## pristine Ir(111), surface Ir atom (bonded to 9 Ir, and to W of the adsorbate; level with the adsorbate-free surface's top heavy atom) beside the adsorbed product of the step W(CO)6 → W(CO)5* + CO*, at a coverage of 0.98/nm²
RPBE ΔSCF on r²SCAN+rVV10 geometries results
remark: its lab check passed, but had no case like this; the product may have lower forms
Ir 4f7/2 binding energy (referenced to the Fermi level, calibrated to one measured line): 60.42 eV
iridium 4f7/2 core-electron binding energy shift (ΔCEBE) from the same level in the substrate: -0.38 eV